Crystal	Symmetry	Functional	Average imaginary part of the interband relative permittivity (800–2500 nm)
LaIr2GaSi	#129	DFT (r2SCAN)	23